Relaxed structures from a DFT study of Si on Hf's site next to Si on Hf's site in HfO2 (P21/c)

They can include metastable forms and reference structures, such as a clean host or a free molecule. Learned potentials proposed many of the starting structures, and made any amorphous part.

A periodic cell (Hf46O96Si2, charge +1, net moment 1 μB), relaxed in DD-r2SCAN (22% exact exchange):
144
Lattice="-4.2408 10.328 -5.2028 4.2408 10.328 5.2028 11.0645 -5.164 -5.2028" pbc="T T T"
Hf 7.664 7.515 -8.917
O 5.993 6.636 -8.105
O 6.647 9.108 -7.705
O 6.75 4.347 -7.092
O 8.484 1.724 -7.004
O 8.362 6.692 -7.008
O 3.347 6.875 -6.99
Hf 5.129 2.835 -6.656
Hf -0.036 7.933 -6.716
Hf 5.088 7.915 -6.706
Hf 7.288 0.201 -6.318
Si 7.827 5.314 -6.285
Hf 2.23 5.368 -6.258
Hf 2.144 10.54 -6.33
Hf 7.275 10.537 -6.292
O 9.139 4.359 -6.088
O 8.983 -0.843 -5.984
O -1.211 9.432 -5.984
O 8.986 9.441 -6.005
O 3.913 9.51 -6.044
O 4.013 4.299 -5.898
O 5.554 1.176 -5.458
O 10.838 -3.841 -5.369
O 10.834 1.317 -5.312
O 0.654 6.482 -5.315
O 10.787 6.477 -5.308
O 10.844 11.636 -5.324
O 0.628 11.655 -5.275
O 5.743 11.691 -5.324
O 5.569 6.556 -5.208
O 1.118 9.015 -5.102
O 6.22 9.035 -5.105
O 7.884 5.807 -4.662
O 6.273 2.989 -4.647
O 2.994 11.306 -4.527
O 7.974 0.972 -4.421
O -2.183 11.189 -4.398
O 8.048 11.214 -4.388
O 2.905 5.986 -4.324
Hf 4.639 10.136 -4.157
Hf 9.747 -0.229 -4.098
Hf 9.8 4.963 -4.123
Hf -0.459 10.127 -4.125
Hf 9.733 10.116 -4.134
Hf 9.722 15.4 -4.098
Hf 4.637 4.975 -4.03
Si 7.405 2.297 -3.652
Hf 11.973 2.352 -3.676
Hf 6.793 7.507 -3.747
Hf 11.964 7.548 -3.69
Hf 1.772 7.551 -3.682
Hf 12.046 12.645 -3.719
Hf 1.765 12.699 -3.692
Hf 6.922 12.731 -3.651
O 8.609 3.388 -3.494
O 8.585 8.54 -3.487
O 8.503 -1.63 -3.395
O 3.429 3.451 -3.38
O -1.598 8.594 -3.406
O 3.455 8.663 -3.4
O 3.477 13.811 -3.382
O -1.675 13.743 -3.341
O 8.722 13.817 -3.317
O 10.365 1.268 -2.715
O 0.198 6.419 -2.722
O 10.397 6.412 -2.744
O 5.272 6.488 -2.666
O 0.187 11.578 -2.693
O 5.347 11.602 -2.739
O 10.451 11.665 -2.726
O 5.291 16.73 -2.708
O 5.15 1.136 -2.627
O 5.771 -1.306 -2.482
O 0.662 3.916 -2.493
O 10.828 3.916 -2.475
O 0.696 9.072 -2.488
O 5.79 9.074 -2.513
O 10.843 9.107 -2.505
O 0.646 14.203 -2.469
O 5.83 14.245 -2.474
O 5.665 4.042 -2.406
O 7.516 1.8 -2.059
O 7.648 6.771 -1.941
O 2.466 1.709 -1.794
O 12.682 1.732 -1.781
O 2.489 6.895 -1.779
O 12.676 6.912 -1.796
O 2.53 12.001 -1.839
O 7.636 12.091 -1.776
O 2.494 17.175 -1.798
Hf 4.248 2.769 -1.558
Hf 9.274 7.95 -1.551
Hf -0.894 2.805 -1.532
Hf 9.344 2.806 -1.476
Hf -0.829 7.904 -1.544
Hf 4.217 7.973 -1.507
Hf -0.909 13.105 -1.519
Hf 4.233 13.119 -1.529
Hf 1.339 0.213 -1.081
Hf 1.354 5.359 -1.079
Hf 6.405 5.387 -1.071
Hf 11.522 5.397 -1.08
Hf 1.335 10.542 -1.091
Hf 6.437 10.548 -1.096
Hf 1.321 15.676 -1.103
O 3.019 4.257 -0.76
O 8.138 4.262 -0.804
O 13.242 4.327 -0.783
O 8.115 9.426 -0.824
O 3.023 9.46 -0.782
O 3.038 14.59 -0.788
O 4.843 6.491 -0.087
O 9.942 6.504 -0.137
O 4.852 11.646 -0.134
O 0.208 3.828 0.109
O 10.473 3.849 0.128
O 0.239 8.996 0.142
O 5.336 8.999 0.117
O 10.441 9.017 0.107
O 0.23 14.145 0.099
O 5.359 14.15 0.106
O 5.348 3.835 0.152
O 0.212 19.334 0.256
O 2.052 6.007 0.826
O 12.226 6.042 0.79
O 7.188 6.066 0.787
O 2.05 11.211 0.794
O 7.138 11.165 0.799
O 2.091 16.346 0.78
Hf 3.764 4.914 1.097
Hf 8.887 4.969 1.088
Hf 3.775 10.118 1.087
Hf 8.857 10.102 1.144
Hf 3.819 15.26 1.071
Hf 5.972 7.52 1.532
Hf 11.077 7.567 1.522
Hf 6.002 12.678 1.523
O 2.597 8.62 1.825
O 7.685 8.601 1.825
O 2.591 13.806 1.81
O 4.419 6.393 2.501
O 4.406 11.584 2.471
O 4.895 9.059 2.759
Hf 3.333 7.968 3.727

A periodic cell (Hf46O96Si2), relaxed in DD-r2SCAN (22% exact exchange):
144
Lattice="-4.2408 10.328 -5.2028 4.2408 10.328 5.2028 11.0645 -5.164 -5.2028" pbc="T T T"
Hf 7.655 7.526 -8.923
O 5.988 6.654 -8.107
O 6.636 9.124 -7.71
O 6.759 4.359 -7.143
O 8.482 1.727 -7.022
O 8.366 6.692 -7.027
O 3.355 6.875 -6.989
Hf 5.087 7.925 -6.706
Hf -0.022 7.952 -6.732
Hf 5.16 2.762 -6.571
Hf 7.231 0.224 -6.319
Si 7.821 5.316 -6.298
Hf 7.267 10.544 -6.298
Hf 2.261 5.362 -6.242
O 9.13 4.357 -6.089
O 3.913 9.529 -6.056
O 8.96 -0.842 -5.963
O -1.218 9.432 -5.981
O 8.977 9.438 -6.003
O 4.004 4.26 -5.896
O 5.535 1.035 -5.55
O 10.835 -3.832 -5.364
O 10.833 1.329 -5.319
O 0.663 6.48 -5.321
O 10.792 6.486 -5.319
O 10.848 11.64 -5.34
O 0.631 11.657 -5.282
O 5.737 11.689 -5.339
O 5.585 6.554 -5.224
O 1.123 9.018 -5.117
O 6.214 9.039 -5.108
O 7.907 5.842 -4.683
O 6.263 3.241 -4.634
O 2.999 11.327 -4.548
O 7.944 1.066 -4.448
O -2.176 11.205 -4.405
O 8.048 11.223 -4.4
O 2.94 5.984 -4.34
Hf 4.637 10.147 -4.165
Hf 9.707 -0.203 -4.109
Hf 9.799 4.977 -4.127
Hf -0.453 10.126 -4.135
Hf 9.73 10.119 -4.135
Hf 9.726 15.376 -4.053
Hf 4.714 4.909 -4.045
Hf 6.792 7.501 -3.756
Si 7.344 2.41 -3.697
Hf 11.964 2.362 -3.68
Hf 1.789 7.532 -3.703
Hf 11.962 7.555 -3.69
Hf 1.766 12.703 -3.692
Hf 12.049 12.652 -3.727
Hf 6.943 12.739 -3.634
O 8.613 3.432 -3.481
O 8.571 8.556 -3.481
O 8.487 -1.608 -3.39
O 3.429 3.456 -3.37
O -1.597 8.605 -3.41
O 3.451 8.671 -3.411
O 3.468 13.822 -3.369
O -1.683 13.76 -3.339
O 8.724 13.808 -3.278
O 10.406 6.416 -2.751
O 10.46 11.685 -2.763
O 10.359 1.283 -2.724
O 0.201 6.421 -2.73
O 5.282 6.475 -2.678
O 0.188 11.583 -2.702
O 5.342 11.603 -2.747
O 5.297 16.738 -2.714
O 5.131 1.153 -2.641
O 5.787 -1.287 -2.5
O 0.655 3.918 -2.488
O 10.831 3.919 -2.469
O 0.698 9.073 -2.497
O 5.777 9.069 -2.52
O 10.825 9.11 -2.516
O 0.64 14.208 -2.461
O 5.826 14.246 -2.468
O 5.647 4.036 -2.347
O 7.483 1.847 -2.095
O 7.666 6.729 -1.973
O 2.455 1.711 -1.795
O 12.687 1.724 -1.794
O 2.494 6.888 -1.795
O 12.679 6.904 -1.798
O 2.536 11.993 -1.849
O 7.626 12.072 -1.77
O 2.506 17.177 -1.803
Hf -0.836 7.908 -1.555
Hf -0.909 2.822 -1.518
Hf 4.232 2.769 -1.544
Hf 9.326 2.808 -1.487
Hf 9.269 7.94 -1.55
Hf 4.216 7.969 -1.519
Hf -0.914 13.112 -1.522
Hf 4.238 13.118 -1.529
Hf 6.389 0.239 -1.159
Hf 1.329 0.218 -1.077
Hf 1.349 5.365 -1.08
Hf 6.409 5.395 -1.063
Hf 11.53 5.388 -1.073
Hf 1.333 10.542 -1.099
Hf 6.436 10.535 -1.097
Hf 1.327 15.685 -1.109
O 8.129 4.251 -0.782
O 13.239 4.308 -0.754
O 8.034 9.322 -0.804
O 3.013 9.449 -0.783
O 3.032 14.58 -0.782
O 3.003 4.254 -0.747
O 4.848 6.496 -0.094
O 9.942 6.472 -0.145
O 4.847 11.642 -0.136
O 0.195 3.849 0.115
O 10.474 3.843 0.135
O 0.237 9.006 0.138
O 5.318 9.001 0.121
O 10.444 8.954 0.088
O 5.356 14.145 0.111
O 0.227 14.152 0.099
O 5.336 3.841 0.178
O 0.214 19.343 0.254
O 2.057 6.031 0.815
O 12.236 6.036 0.8
O 7.198 6.078 0.784
O 2.051 11.223 0.783
O 7.143 11.174 0.785
O 2.098 16.355 0.767
Hf 3.763 4.925 1.101
Hf 8.896 4.965 1.092
Hf 3.77 10.123 1.086
Hf 8.893 10.134 1.084
Hf 3.82 15.262 1.068
Hf 5.993 7.538 1.53
Hf 11.076 7.558 1.516
Hf 6.005 12.676 1.523
O 2.583 8.64 1.836
O 7.691 8.621 1.829
O 2.582 13.821 1.822
O 4.429 6.402 2.493
O 4.4 11.587 2.469
O 4.891 9.064 2.76
Hf 3.332 7.972 3.724

A periodic cell (Hf46O96Si2, charge -2), relaxed in DD-r2SCAN (22% exact exchange):
144
Lattice="-4.2408 10.328 -5.2028 4.2408 10.328 5.2028 11.0645 -5.164 -5.2028" pbc="T T T"
Hf 7.663 7.531 -8.943
Si 8.138 2.288 -8.706
O 5.967 6.717 -8.186
O 6.644 9.125 -7.71
O 6.679 4.551 -7.229
O 8.531 1.648 -7.08
O 8.375 6.702 -7.044
O 3.335 6.893 -7.008
Hf 5.217 2.854 -6.692
Hf -0.041 7.944 -6.726
Hf 5.097 7.929 -6.732
Hf 7.234 0.192 -6.289
Si 7.78 5.346 -6.312
Hf 2.207 5.377 -6.277
Hf 2.189 10.518 -6.265
Hf 7.285 10.542 -6.286
O 9.045 4.312 -6.095
O 8.984 -0.903 -5.996
O 3.886 4.287 -5.994
O 8.934 9.379 -5.998
O -1.182 9.472 -6.023
O 3.9 9.46 -5.979
O 10.674 11.513 -5.468
O 10.862 -3.774 -5.395
O 10.859 1.327 -5.312
O 0.607 6.492 -5.313
O 10.788 6.472 -5.323
O 0.616 11.648 -5.288
O 5.732 11.668 -5.309
O 5.72 1.288 -5.234
O 5.561 6.596 -5.241
O 1.11 8.995 -5.08
O 6.229 9.033 -5.107
O 6.106 3.709 -4.958
O 7.919 5.904 -4.701
O 8.069 0.942 -4.468
O 2.891 6.009 -4.385
O -2.195 11.159 -4.402
O 2.931 11.204 -4.38
O 8.027 11.203 -4.38
Hf 4.677 4.959 -4.155
Hf 9.719 -0.21 -4.121
Hf 9.749 4.926 -4.101
Hf -0.483 10.107 -4.134
Hf 4.664 10.126 -4.132
Hf 9.775 10.171 -4.092
Hf 9.81 15.334 -4.1
Hf 6.82 7.509 -3.767
Hf 6.83 2.339 -3.654
Hf 11.975 2.362 -3.653
Hf 1.773 7.53 -3.687
Hf 11.947 7.524 -3.696
Hf 1.745 12.692 -3.669
Hf 6.942 12.732 -3.639
O 8.584 8.558 -3.462
O 8.465 -1.587 -3.371
O 3.462 3.465 -3.381
O 8.548 3.479 -3.398
O -1.502 8.46 -3.438
O 3.477 8.619 -3.401
O -1.654 13.751 -3.366
O 3.45 13.8 -3.378
O 8.712 13.814 -3.331
O 5.274 1.233 -2.672
O 10.371 1.275 -2.723
O 0.218 6.404 -2.698
O 5.301 6.414 -2.692
O 10.375 6.382 -2.749
O 0.18 11.565 -2.706
O 5.335 11.601 -2.724
O 5.284 16.747 -2.721
O 5.756 -1.254 -2.484
O 0.668 3.913 -2.5
O 10.859 3.904 -2.484
O 10.911 8.987 -2.492
O 0.698 9.067 -2.461
O 5.8 9.068 -2.528
O 10.187 11.383 -2.493
O 0.636 14.23 -2.455
O 5.777 14.251 -2.483
O 5.768 3.902 -2.432
O 7.652 6.76 -1.944
O 2.486 1.743 -1.804
O 7.608 1.689 -1.78
O 12.678 1.717 -1.801
O 12.71 6.841 -1.831
O 2.505 6.879 -1.789
O 2.494 12.045 -1.791
O 2.488 17.199 -1.81
O 7.62 12.116 -1.746
Hf 9.293 7.941 -1.568
Hf -0.902 2.806 -1.544
Hf 4.201 2.788 -1.512
Hf 9.315 2.781 -1.503
Hf -0.815 7.907 -1.513
Hf 4.231 7.955 -1.535
Hf -0.924 13.123 -1.502
Hf 4.209 13.145 -1.511
Hf 1.303 0.18 -1.122
Hf 1.343 5.361 -1.077
Hf 6.426 5.365 -1.089
Hf 11.533 5.367 -1.067
Hf 1.327 10.545 -1.084
Hf 6.457 10.571 -1.11
Hf 1.268 15.744 -1.058
O 3.038 4.285 -0.77
O 8.133 4.263 -0.779
O 3.03 9.447 -0.809
O 8.115 9.415 -0.813
O 3.013 14.633 -0.777
O 13.126 4.22 -0.735
O 4.863 6.482 -0.12
O 9.947 6.49 -0.132
O 4.868 11.655 -0.141
O 0.136 19.513 -0.086
O 5.338 3.83 0.149
O 10.446 3.835 0.143
O 0.239 3.867 0.097
O 0.206 8.998 0.135
O 5.349 8.993 0.064
O 10.429 8.992 0.098
O 0.235 14.135 0.108
O 5.326 14.162 0.11
O 2.075 6.028 0.815
O 12.27 6.049 0.787
O 7.191 6.056 0.759
O 2.059 11.184 0.782
O 7.157 11.173 0.803
O 2.044 16.417 0.844
Hf 3.775 4.936 1.112
Hf 8.887 4.953 1.083
Hf 3.793 10.106 1.06
Hf 8.88 10.106 1.084
Hf 3.773 15.285 1.075
Hf 5.99 7.533 1.497
Hf 11.101 7.541 1.516
Hf 6.015 12.703 1.515
O 2.597 8.641 1.827
O 7.711 8.597 1.793
O 2.599 13.778 1.778
O 4.434 11.572 2.443
O 4.45 6.419 2.451
O 4.943 9.058 2.635
Hf 3.363 7.978 3.736

A periodic cell (Hf46O96Si2, charge +1, net moment 1 μB), relaxed in r2SCAN:
144
Lattice="-4.2421 10.3633 -5.2226 4.2421 10.3633 5.2226 11.0983 -5.1817 -5.2226" pbc="T T T"
Hf 7.693 7.536 -8.953
O 6.016 6.66 -8.137
O 6.677 9.141 -7.733
O 6.769 4.364 -7.125
O 8.513 1.733 -7.028
O 8.393 6.719 -7.034
O 3.368 6.899 -7.012
Hf 5.149 2.84 -6.678
Hf 5.113 7.945 -6.73
Hf -0.023 7.968 -6.742
Hf 2.158 10.579 -6.356
Hf 7.306 0.21 -6.344
Si 7.851 5.334 -6.308
Hf 2.244 5.391 -6.284
Hf 7.299 10.577 -6.318
O 9.167 4.37 -6.11
O 3.931 9.543 -6.07
O 9.009 -0.843 -6.008
O -1.205 9.466 -6.011
O 9.015 9.474 -6.032
O 4.028 4.31 -5.924
O 5.569 1.169 -5.492
O 10.867 -3.853 -5.39
O 10.864 1.322 -5.334
O 0.662 6.506 -5.338
O 10.819 6.499 -5.331
O 0.634 11.695 -5.3
O 5.761 11.731 -5.345
O 10.874 11.676 -5.349
O 5.591 6.575 -5.233
O 1.132 9.045 -5.121
O 6.246 9.064 -5.122
O 6.291 3.026 -4.654
O 7.912 5.828 -4.674
O 3.006 11.338 -4.537
O 7.993 0.977 -4.435
O -2.18 11.227 -4.413
O 8.074 11.25 -4.402
O 2.922 6.005 -4.337
Hf 4.657 10.164 -4.172
Hf 9.773 -0.233 -4.112
Hf 9.835 4.977 -4.138
Hf 9.763 10.144 -4.149
Hf -0.452 10.157 -4.14
Hf 9.754 15.445 -4.104
Hf 4.657 4.984 -4.048
Hf 6.814 7.528 -3.763
Si 7.424 2.307 -3.657
Hf 12.006 2.354 -3.691
Hf 1.78 7.571 -3.699
Hf 11.997 7.569 -3.707
Hf 1.774 12.737 -3.708
Hf 12.079 12.683 -3.735
Hf 6.94 12.768 -3.667
O 8.637 3.404 -3.503
O 8.61 8.567 -3.504
O 8.525 -1.637 -3.411
O 3.443 3.461 -3.394
O -1.598 8.624 -3.421
O 3.468 8.689 -3.418
O -1.674 13.791 -3.358
O 3.49 13.855 -3.399
O 8.743 13.86 -3.33
O 10.422 6.434 -2.756
O 5.358 11.64 -2.752
O 10.391 1.273 -2.727
O 0.198 6.44 -2.735
O 5.285 6.507 -2.68
O 0.188 11.617 -2.708
O 10.474 11.704 -2.744
O 5.305 16.787 -2.72
O 5.169 1.147 -2.644
O 5.795 -1.308 -2.491
O 0.671 3.93 -2.499
O 10.865 3.931 -2.48
O 0.706 9.103 -2.496
O 5.809 9.105 -2.521
O 10.875 9.139 -2.514
O 0.655 14.252 -2.477
O 5.85 14.294 -2.481
O 5.689 4.054 -2.412
O 7.539 1.808 -2.055
O 7.668 6.8 -1.941
O 2.477 1.715 -1.798
O 12.716 1.738 -1.784
O 2.499 6.919 -1.784
O 12.709 6.937 -1.8
O 2.539 12.045 -1.842
O 7.652 12.133 -1.78
O 2.505 17.236 -1.802
Hf 4.262 2.783 -1.561
Hf 9.302 7.982 -1.556
Hf -0.894 2.822 -1.534
Hf 9.375 2.823 -1.478
Hf -0.827 7.934 -1.548
Hf 4.231 8.003 -1.512
Hf -0.907 13.155 -1.524
Hf 4.246 13.17 -1.533
Hf 1.341 0.219 -1.087
Hf 1.357 5.383 -1.084
Hf 6.423 5.412 -1.076
Hf 11.552 5.421 -1.084
Hf 1.34 10.583 -1.098
Hf 6.447 10.589 -1.103
Hf 1.324 15.736 -1.111
O 3.026 4.272 -0.766
O 8.159 4.28 -0.809
O 13.273 4.342 -0.786
O 3.031 9.492 -0.789
O 8.133 9.46 -0.834
O 3.046 14.642 -0.795
O 4.853 6.514 -0.091
O 9.963 6.525 -0.139
O 4.859 11.686 -0.136
O 0.21 3.842 0.113
O 10.502 3.862 0.133
O 0.244 9.024 0.144
O 5.352 9.03 0.12
O 10.468 9.041 0.107
O 0.235 14.192 0.099
O 5.375 14.197 0.109
O 5.364 3.846 0.154
O 0.214 19.399 0.26
O 2.058 6.028 0.831
O 7.204 6.083 0.795
O 12.256 6.061 0.798
O 2.055 11.247 0.8
O 7.154 11.203 0.803
O 2.096 16.401 0.783
Hf 3.773 4.926 1.103
Hf 8.908 4.98 1.095
Hf 3.783 10.147 1.094
Hf 8.884 10.139 1.143
Hf 3.828 15.307 1.077
Hf 5.985 7.543 1.536
Hf 11.097 7.588 1.525
Hf 6.012 12.716 1.527
O 2.599 8.649 1.83
O 7.702 8.632 1.825
O 2.594 13.852 1.813
O 4.424 6.414 2.506
O 4.408 11.622 2.479
O 4.906 9.09 2.772
Hf 3.337 8.002 3.744

A periodic cell (Hf46O96Si2), relaxed in r2SCAN:
144
Lattice="-4.2421 10.3633 -5.2226 4.2421 10.3633 5.2226 11.0983 -5.1817 -5.2226" pbc="T T T"
Hf 7.686 7.547 -8.958
O 6.011 6.678 -8.139
O 6.666 9.156 -7.737
O 6.778 4.377 -7.175
O 8.396 6.719 -7.053
O 8.513 1.736 -7.047
O 3.375 6.9 -7.012
Hf -0.011 7.985 -6.757
Hf 5.113 7.955 -6.73
Hf 5.181 2.775 -6.597
Hf 7.256 0.232 -6.345
Si 7.845 5.337 -6.321
Hf 2.274 5.386 -6.268
Hf 7.291 10.585 -6.324
O 9.158 4.368 -6.11
O 3.931 9.562 -6.082
O 8.989 -0.844 -5.989
O -1.213 9.466 -6.008
O 9.006 9.471 -6.029
O 4.02 4.275 -5.921
O 5.553 1.04 -5.571
O 10.865 -3.844 -5.387
O 5.755 11.73 -5.36
O 10.878 11.68 -5.364
O 10.864 1.333 -5.342
O 0.67 6.503 -5.344
O 10.823 6.508 -5.342
O 0.637 11.696 -5.306
O 5.607 6.573 -5.249
O 1.136 9.047 -5.135
O 6.241 9.068 -5.125
O 6.284 3.257 -4.656
O 7.936 5.864 -4.694
O 3.011 11.359 -4.558
O 7.969 1.068 -4.464
O 2.955 6.003 -4.355
O -2.173 11.242 -4.42
O 8.074 11.259 -4.412
Hf 4.655 10.175 -4.179
Hf 9.736 -0.208 -4.123
Hf 4.733 4.92 -4.06
Hf 9.835 4.99 -4.141
Hf 9.76 10.148 -4.15
Hf -0.446 10.156 -4.15
Hf 9.757 15.424 -4.063
Hf 6.812 7.522 -3.771
Si 7.365 2.417 -3.708
Hf 11.998 2.363 -3.695
Hf 1.797 7.553 -3.719
Hf 11.995 7.576 -3.707
Hf 1.775 12.74 -3.708
Hf 12.081 12.69 -3.744
Hf 6.961 12.777 -3.65
O 8.64 3.447 -3.491
O 8.595 8.584 -3.497
O 8.51 -1.615 -3.407
O 3.442 3.467 -3.384
O -1.597 8.635 -3.425
O 3.463 8.698 -3.428
O -1.682 13.807 -3.355
O 3.481 13.866 -3.386
O 8.744 13.854 -3.293
O 10.431 6.438 -2.763
O 5.355 11.641 -2.76
O 10.483 11.724 -2.776
O 5.147 1.161 -2.655
O 10.385 1.287 -2.736
O 0.201 6.443 -2.743
O 5.293 6.495 -2.692
O 0.189 11.622 -2.716
O 5.311 16.795 -2.726
O 5.808 -1.29 -2.507
O 0.664 3.933 -2.494
O 10.867 3.934 -2.474
O 0.707 9.105 -2.505
O 5.797 9.1 -2.528
O 10.857 9.142 -2.523
O 0.649 14.256 -2.468
O 5.846 14.295 -2.475
O 5.67 4.048 -2.356
O 7.507 1.853 -2.095
O 7.685 6.758 -1.974
O 2.545 12.037 -1.851
O 2.466 1.717 -1.8
O 12.721 1.73 -1.798
O 2.504 6.912 -1.8
O 12.712 6.93 -1.802
O 7.645 12.114 -1.774
O 2.516 17.238 -1.807
Hf -0.833 7.938 -1.559
Hf 9.294 7.974 -1.554
Hf -0.908 2.838 -1.521
Hf 4.247 2.783 -1.546
Hf 9.356 2.824 -1.49
Hf 4.23 7.999 -1.524
Hf -0.912 13.161 -1.526
Hf 4.252 13.168 -1.533
Hf 6.405 0.243 -1.164
Hf 1.332 0.224 -1.083
Hf 1.352 5.389 -1.085
Hf 6.426 5.419 -1.069
Hf 11.557 5.414 -1.077
Hf 1.338 10.583 -1.106
Hf 6.45 10.576 -1.103
Hf 1.33 15.744 -1.116
O 3.01 4.269 -0.753
O 8.149 4.268 -0.787
O 13.27 4.325 -0.758
O 8.053 9.357 -0.812
O 3.021 9.483 -0.791
O 3.04 14.632 -0.789
O 4.856 6.519 -0.098
O 9.961 6.496 -0.146
O 4.855 11.682 -0.139
O 0.197 3.862 0.118
O 10.502 3.857 0.14
O 0.242 9.035 0.14
O 5.333 9.03 0.123
O 10.471 8.985 0.09
O 0.231 14.2 0.101
O 5.371 14.193 0.115
O 5.351 3.852 0.179
O 0.216 19.408 0.257
O 2.063 6.051 0.82
O 7.213 6.094 0.792
O 12.264 6.057 0.806
O 7.159 11.211 0.79
O 2.056 11.26 0.789
O 2.103 16.409 0.771
Hf 3.772 4.935 1.107
Hf 8.916 4.977 1.099
Hf 3.779 10.152 1.092
Hf 8.915 10.166 1.09
Hf 3.829 15.309 1.074
Hf 6.004 7.559 1.533
Hf 11.096 7.58 1.52
Hf 6.015 12.714 1.527
O 7.706 8.65 1.831
O 2.585 8.668 1.84
O 2.585 13.867 1.825
O 4.433 6.422 2.499
O 4.403 11.626 2.477
O 4.901 9.095 2.773
Hf 3.335 8.006 3.742

A periodic cell (Hf46O96Si2, charge -2), relaxed in r2SCAN:
144
Lattice="-4.2421 10.3633 -5.2226 4.2421 10.3633 5.2226 11.0983 -5.1817 -5.2226" pbc="T T T"
Hf 7.693 7.551 -8.979
Si 8.163 2.294 -8.74
O 5.991 6.737 -8.215
O 6.675 9.156 -7.737
O 6.708 4.558 -7.266
O 8.556 1.66 -7.101
O 8.406 6.728 -7.069
O 3.355 6.917 -7.033
Hf -0.029 7.977 -6.751
Hf 5.123 7.958 -6.756
Hf 5.24 2.869 -6.716
Hf 7.258 0.198 -6.314
Hf 2.22 5.401 -6.302
Si 7.805 5.366 -6.333
Hf 2.203 10.558 -6.291
Hf 7.309 10.582 -6.312
O 9.076 4.326 -6.115
O 9.014 -0.903 -6.024
O 3.905 4.303 -6.019
O 8.964 9.415 -6.026
O -1.178 9.503 -6.048
O 3.919 9.494 -6.007
O 10.707 11.559 -5.485
O 10.89 -3.788 -5.417
O 5.735 1.295 -5.259
O 10.888 1.331 -5.334
O 0.614 6.515 -5.335
O 10.819 6.496 -5.345
O 5.582 6.614 -5.265
O 0.623 11.688 -5.312
O 5.75 11.708 -5.33
O 1.124 9.025 -5.099
O 6.255 9.062 -5.124
O 6.136 3.726 -4.978
O 7.947 5.926 -4.711
O 8.092 0.941 -4.479
O 2.907 6.029 -4.399
O -2.192 11.197 -4.417
O 2.945 11.24 -4.393
O 8.055 11.239 -4.394
Hf 4.696 4.971 -4.168
Hf 9.749 -0.216 -4.134
Hf 9.783 4.937 -4.114
Hf -0.476 10.139 -4.148
Hf 4.682 10.154 -4.146
Hf 9.807 10.202 -4.107
Hf 9.84 15.383 -4.112
Hf 6.841 7.531 -3.782
Hf 6.852 2.343 -3.669
Hf 12.008 2.364 -3.668
Hf 11.978 7.546 -3.713
Hf 1.781 7.551 -3.703
Hf 1.754 12.73 -3.686
Hf 6.961 12.768 -3.655
O -1.508 8.497 -3.451
O 8.609 8.588 -3.478
O 8.49 -1.597 -3.39
O 3.474 3.475 -3.398
O 8.573 3.489 -3.413
O 3.489 8.646 -3.418
O -1.654 13.798 -3.382
O 3.464 13.845 -3.395
O 8.736 13.859 -3.348
O 10.4 6.403 -2.761
O 5.288 1.237 -2.686
O 10.395 1.278 -2.735
O 0.216 6.427 -2.711
O 5.313 6.436 -2.705
O 0.182 11.604 -2.72
O 5.349 11.64 -2.737
O 5.297 16.804 -2.733
O 5.777 -1.257 -2.493
O 0.677 3.927 -2.507
O 10.893 3.918 -2.491
O 10.944 9.021 -2.502
O 0.708 9.099 -2.468
O 5.82 9.1 -2.535
O 10.218 11.43 -2.511
O 0.645 14.279 -2.463
O 5.798 14.3 -2.489
O 5.788 3.918 -2.441
O 7.671 6.789 -1.945
O 2.496 1.748 -1.807
O 7.628 1.699 -1.783
O 12.71 1.725 -1.803
O 2.515 6.903 -1.793
O 12.742 6.867 -1.835
O 2.505 12.087 -1.795
O 7.643 12.157 -1.751
O 2.497 17.26 -1.813
Hf 9.319 7.976 -1.572
Hf -0.9 2.821 -1.548
Hf 4.214 2.801 -1.517
Hf 9.341 2.796 -1.507
Hf -0.812 7.939 -1.517
Hf 4.244 7.987 -1.539
Hf -0.922 13.173 -1.506
Hf 4.223 13.195 -1.515
Hf 1.305 0.183 -1.127
Hf 1.345 5.384 -1.082
Hf 6.441 5.389 -1.094
Hf 11.56 5.391 -1.073
Hf 1.331 10.587 -1.09
Hf 6.472 10.613 -1.115
Hf 1.271 15.803 -1.064
O 3.044 4.301 -0.776
O 8.153 4.281 -0.786
O 3.038 9.481 -0.815
O 8.134 9.45 -0.82
O 3.021 14.684 -0.784
O 13.161 4.239 -0.743
O 4.871 6.505 -0.124
O 9.967 6.514 -0.135
O 4.875 11.696 -0.144
O 0.144 19.573 -0.074
O 10.474 3.847 0.146
O 0.243 3.879 0.1
O 0.212 9.027 0.138
O 5.365 9.023 0.068
O 10.456 9.024 0.1
O 0.239 14.184 0.109
O 5.342 14.21 0.113
O 5.354 3.842 0.151
O 2.08 6.047 0.821
O 7.206 6.073 0.767
O 12.296 6.067 0.794
O 2.064 11.221 0.789
O 7.174 11.212 0.808
O 2.047 16.47 0.848
Hf 3.784 4.946 1.117
Hf 8.908 4.964 1.089
Hf 3.801 10.135 1.066
Hf 8.901 10.137 1.089
Hf 3.781 15.333 1.079
Hf 5.999 7.553 1.501
Hf 11.121 7.562 1.52
Hf 6.024 12.741 1.52
O 7.725 8.625 1.796
O 2.6 8.667 1.83
O 2.602 13.823 1.781
O 4.453 6.438 2.46
O 4.437 11.609 2.452
O 4.953 9.087 2.65
Hf 3.367 8.009 3.752
